Simulation summary

We ran LDA on Ru2NS (space group Pmm2) and found that its DOS within ~0.2 eV of EF is 0.562 states/eV per atom and its mean Fermi speed is 3.476 10⁵ m/s.

When RuFe (space group Pm-3m) is calculated with PBE, the DOS within ~0.2 eV of EF is 1.422 states/eV per atom, the mean Fermi speed is 3.627 10⁵ m/s, the spin polarisation near the Fermi level is -9.93 %, the largest on-site spin moment is 2.498 μ_B and the total energy with respect to the Cmmm structure is -79.41 meV/atom.

We ran PBEsol on TiTaSiGe (space group Pmmm) and found that its DOS within ~0.2 eV of EF is 0.481 states/eV per atom.

When NbMoRhCo (space group Pmmm) (at 7.5 GPa) is calculated with r²SCAN, the DOS within ~0.2 eV of EF is 0.795 states/eV per atom and the mean Fermi speed is 5.316 10⁵ m/s.

When TiZrTe4 (space group P2/m) (+1.2% uniaxial strain along [010]) is calculated with LDA (remark: doubtful), the DOS within ~0.2 eV of EF is 0.377 states/eV per atom.

When Ru3Ir (space group P-3m1) (+2% biaxial strain in the (11-20) plane, other dimensions held) is calculated with SCAN, the DOS within ~0.2 eV of EF is 0.829 states/eV per atom.

We ran r²SCAN on NaTl-type LiIn and found that its DOS within ~0.2 eV of EF is 0.171 states/eV per atom and its mean Fermi speed is 5.580 10⁵ m/s.

When Si5C3Ge2 (space group R3m) (at 2.5 GPa) is calculated with WC, the DOS within ~0.2 eV of EF is 0.206 states/eV per atom.

When HfPtSi2 (space group Pmmm) (on the lattice of TiPtSi2) is calculated with SCAN, the DOS within ~0.2 eV of EF is 0.418 states/eV per atom and the mean Fermi speed is 6.213 10⁵ m/s.

When WTi4C5 (space group R-3m) (+3% biaxial strain in the (10-10) plane) is calculated with PBE, the DOS within ~0.2 eV of EF is 0.246 states/eV per atom, the E_strained − E_unstrained is 31.65 meV/atom and the mean in-plane stress σ∥ (positive = tensile) is 15.81 GPa.

When YTiSO6 (space group P312) is calculated with PBE, the DOS within ~0.2 eV of EF is 0.496 states/eV per atom.

We ran PBE on Co2Ni2GeSi3 (space group Pm) (-4.5% biaxial strain in the (100) plane, other dimensions held) and found that its DOS within ~0.2 eV of EF is 0.316 states/eV per atom.

We ran PBE on RhPtCu6 (space group P-6m2) (+2% biaxial strain in the (10-10) plane, other dimensions held) and found that its DOS within ~0.2 eV of EF is 0.589 states/eV per atom and its mean in-plane stress σ∥ (positive = tensile) is 6.145 GPa.

When MoSiC2 (space group P63mc) (-2% biaxial strain in the (0001) plane) is calculated with PBE, the DOS within ~0.2 eV of EF is 0.414 states/eV per atom, the E_strained − E_unstrained is 14.07 meV/atom and the mean in-plane stress σ∥ (positive = tensile) is -9.547 GPa.

When Hf2TiCN2 (space group I4/mmm) is calculated with PBEsol, the DOS within ~0.2 eV of EF is 0.270 states/eV per atom, the direction-averaged ωp is 6.290 eV, the Drude plasma frequency for light polarized in the basal plane is 7.239 eV, the Drude plasma frequency for light polarized along c is 3.724 eV, the bulk resistivity × MFP, directional mean is 10.07 10⁻¹⁶ Ω m² and the resistivity–mean free path product in the basal plane is 7.892 10⁻¹⁶ Ω m².

We ran PBE on ordered Ta0.5Nb0.5N (space group C2/m) (-1.6% uniaxial strain along [100]) and found that its DOS within ~0.2 eV of EF is 0.357 states/eV per atom, its E_strained − E_unstrained is 2.528 meV/atom and its uniaxial stress σ (positive in tension) is -4.615 GPa.

When TaV2NbSi4 (space group Pmmm) (at 12 GPa) is calculated with WC, the DOS within ~0.2 eV of EF is 0.613 states/eV per atom.

We ran PBEsol on WCoCuAl (space group P4mm) (+2% uniaxial strain along [100]) and found that its DOS within ~0.2 eV of EF is 0.561 states/eV per atom, its mean Fermi speed is 3.580 10⁵ m/s, its E_strained − E_unstrained is 2.525 meV/atom and its uniaxial stress σ (positive in tension) is 3.201 GPa.

We ran r²SCAN on a sheet of CuSnO2 (+1% uniaxial strain along a shortest lattice vector) (remark: doubtful) and found that its DOS within ~0.2 eV of EF is 0.211 states/eV per atom.

When an ultrathin sheet of VMo2S6 (on the lattice of VSn2S6) is calculated with revPBE, the DOS within ~0.2 eV of EF is 0.613 states/eV per atom, the spin polarisation near the Fermi level is 33.49 % and the largest on-site spin moment is 1.211 μ_B.

When Li2NbOsO6 (space group R3) is calculated with r²SCAN, the DOS within ~0.2 eV of EF is 0.587 states/eV per atom.

When Ru3Co2Ni (space group P-3m1) is calculated with vdW-DF-cx, the DOS within ~0.2 eV of EF is 1.398 states/eV per atom, the spin polarisation near the Fermi level is -6.62 % and the largest on-site spin moment is 1.044 μ_B.

When SbBN2 (space group P-6m2) is calculated with rSCAN, the DOS within ~0.2 eV of EF is 0.376 states/eV per atom and the mean Fermi speed is 3.640 10⁵ m/s.

We ran PBE on PtNi3GeSi3 (space group Pm) and found that its DOS within ~0.2 eV of EF is 0.313 states/eV per atom.